Calculated properties

[r2SCAN] a-InGaZnO₄ (cooling rate 3 K/ps), O atom (bonded to 1 In and 3 Ga; 3.65 Å from the defect) at an O vacancy holding one H (charge +1; as H on metal; the missing O was bonded to 3 In and 1 Zn; nearest metals In at 2.1 Å, In at 2.1 Å, In at 2.5 Å, Zn at 2.7 Å and Ga at 3.1 Å) (remark: not checked against measurements; a learned potential made the glass; without the cell's charged background, about 0.2 eV higher per unit of positive charge; with the core hole its sign may differ): initial-state ΔBE(O 1s) vs. the O mean in the defect-free film = -0.20 eV, change in the atom's initial-state O 1s binding energy on introducing the defect = 0.04 eV